Simulation summary

compound	space group	case	theory	E_sol(Cu) [eV]	ΔH_sol(Cu) at saturation [eV]	ΔV per Cu atom [Å³]	excess of the dissolution enthalpy at saturation over its element-referenced value [eV]
Hf1 Mo1 Si1	Pnma	dilute-limit Cu incorporation	r2SCAN	-0.01	0.13	0.4	0.14
C3 Hf2 N1 Nb1 Sc1	Pmma	dilute-limit Cu incorporation	r2SCAN	3.06	3.06	10.4	0.00
C1 Nb2	P-3m1	dilute-limit Cu incorporation	r2SCAN	2.54	2.54	-3.9	0.00
Hf1 Si1 W1	Pnma	dilute-limit Cu incorporation	r2SCAN	0.06	0.17	0.5	0.11
delta-WN	P-6m2	dilute-limit Cu incorporation	r2SCAN	-0.96	-0.96	-1.4	0.00
B8 Co1 Cr1	P21212	dilute-limit Cu incorporation	r2SCAN	1.73	1.73	6.8	0.00
C2 Hf1 Nb2	R-3m	dilute-limit Cu incorporation	r2SCAN	2.76	2.81	9.2	0.05
Zr3CN2	P63/mmc	dilute Cu solute	r2SCAN	2.52	2.62	11.6	0.10
C1 N1 Ti2	I41/amd	dilute-limit Cu incorporation	r2SCAN	3.01	3.01	10.3	0.00
C5 Hf2 W1 Zr2	P63/mmc	dilute-limit Cu incorporation	PBEsol	2.46	2.46	10.5	0.00
C3 Hf1 Ta2	Immm	dilute-limit Cu incorporation	PBEsol	2.85	2.85	8.5	0.00
B3 Co2 Fe1	Pnma	dilute-limit Cu incorporation	r2SCAN	0.27	0.27	0.5	0.00